Simulation summary

InBP2 in R3m, neutral P interstitial, 28-atom cell, from the pure elements by PET-OMAD-S (machine-learned potential) -> E_form -0.1 eV
AlCu in R-3m, neutral v(Al) center, 32-atom host supercell, Al-rich regime by PET-MAD-S 1.6 (machine-learned potential) -> E_form 1.1 eV
tetragonal rutile stannic oxide, neutral O(i) center, 24-atom host supercell, Sn-rich regime by PBEsol+D3(BJ) (remark: doubtful: it includes the strain energy of another functional's geometry) -> E_form 4.6 eV
Sc4Y2O9 in R3, neutral v(Sc) center (5-fold site), 60-atom supercell, elemental reference states by r2SCAN+D3(BJ) (remark: doubtful: it includes the strain energy of another functional's geometry) -> E_form 12.3 eV
rock-salt scandium monosulphide, neutral v(S) center, 32-atom host supercell, S-rich regime by PBE -> E_form 3.6 eV
LaIr2 in Fd-3m, neutral La vacancy, 24-atom cell, Ir-rich by PBE -> E_form 1.0 eV
LiAg in P3m1, neutral v(Ag) center (site 1 of 2), 36-atom host supercell, Ag-rich regime by PET-OMat-S (machine-learned potential) -> E_form 0.8 eV
Mg3Zn5O8 in Amm2, neutral v(Mg) center (site 2 of 2), 32-atom supercell, elemental reference states by PBE+rVV10L (remark: doubtful: it includes the strain energy of another functional's geometry) -> E_form 8.1 eV
AlBN2 in Cm, neutral B(Al) center, 32-atom supercell, elemental reference states by SevenNet-l3i5 (machine-learned potential) (remark: doubtful: it includes the strain energy of another functional's geometry) -> E_form 1.0 eV
AlGaN2 in P3m1, neutral Al(Ga) center, 36-atom supercell, elemental reference states by LDA -> E_form -1.9 eV
CdHgSeTe in Pmm2, neutral Te(Hg) center, 32-atom supercell, elemental reference states by r2SCAN -> E_form 1.8 eV
TaNb3N4 in Pmm2, neutral N(i) center, 32-atom supercell, elemental reference states by PET-OMAD-S (machine-learned potential) -> E_form 3.6 eV
rock-salt tin monophosphide, neutral H(i) center, 32-atom supercell, elemental reference states by PBEsol (remark: doubtful) -> E_form 0.8 eV
WMoS4 in P-6m2, neutral S(i) center, 24-atom supercell, elemental reference states by PW91 (remark: doubtful: it includes the strain energy of another functional's geometry) -> E_form 3.1 eV
NiCo2S4 in I41/amd, neutral S-on-Co antisite, 28-atom cell, from the pure elements by MACE-MPA-0 (machine-learned potential) -> E_form 2.4 eV
In2GeSiO7 in Cm, neutral H(i) center, 33-atom supercell, elemental reference states by LDA -> E_form 0.4 eV
delta-titanium mononitride, neutral v(Ti) center, 32-atom host supercell, N-rich regime by PET-OMat-S (machine-learned potential) -> E_form -0.2 eV
SnSiO4 in Cmmm, neutral v(Sn) center, +2% biaxial strain in the (001) plane ({001} in the parent tetragonal cell), 24-atom supercell, referenced to the pure elements by r2SCAN (remark: doubtful: it includes the strain energy of another functional's geometry) -> E_form 10.7 eV
NbMoAlC in P-6m2, neutral v(Nb) center, 32-atom supercell, elemental reference states by LAK (remark: doubtful: it includes the strain energy of another functional's geometry) -> E_form 3.1 eV
HfSnPtSe6 in P3m1, neutral v(Hf) center, 36-atom supercell, elemental reference states by PBE+D3(BJ) -> E_form 6.3 eV
ZrTiS2Se2 in P-3m1, neutral v(S) center, 24-atom supercell, elemental reference states by PBE+D3(BJ) -> E_form 2.8 eV
Pt3PdSi2 in Amm2, neutral Pd vacancy (site 1 of 2), 36-atom cell, from the pure elements by PET-MAD-S 1.6 (machine-learned potential) -> E_form 0.8 eV
Ge3Si in C2/m, neutral Ge(i) center, +1% biaxial (11-20) strain, 32-atom supercell, Si-rich conditions by MACE-MPA-0 (machine-learned potential) -> E_form 2.5 eV
WMo3N4 in P-3m1, neutral v(N) center (next to 3 Mo and 3 W), 32-atom supercell, elemental reference states by PBEsol -> E_form 1.6 eV
Bi6TeSe5 in P3m1, neutral Se(Bi) center (site 1 of 6), 36-atom supercell, elemental reference states by PBEsol+D3(BJ) (remark: doubtful: it includes the strain energy of another functional's geometry) -> E_form -0.3 eV
MgAu2Al in P6_3/mmc, neutral Au(Al) center, 32-atom supercell, elemental reference states by PBE -> E_form 0.8 eV
Heusler FeCo2Ge, neutral Co(Ge) center, 32-atom supercell, elemental reference states by SCAN (remark: doubtful: it includes the strain energy of another functional's geometry) -> E_form 1.0 eV
SnGeSeTe in R3m, neutral Te(Se) center, 28-atom supercell, elemental reference states by PET-MAD-S 1.6 (machine-learned potential) -> E_form 0.3 eV
BaSrTi2O6 in Cm, neutral Ti vacancy (site 2 of 2), 30-atom cell, from the pure elements by revPBE (remark: doubtful: it includes the strain energy of another functional's geometry) -> E_form 14.2 eV
zinc-blende gallium(III) nitride, neutral H(i) center, 32-atom host supercell, Ga-rich regime by RPBE+D3 (remark: doubtful: it includes the strain energy of another functional's geometry) -> E_form 2.7 eV
YSi2TaO8 in I-4m2, neutral O vacancy (site 1 of 2), 36-atom cell, from the pure elements by PBEsol -> E_form 5.7 eV
Mg4Ag3Au in Im-3m, neutral Mg(Au) center, 64-atom supercell, elemental reference states by r2SCAN+D3(BJ) -> E_form 1.2 eV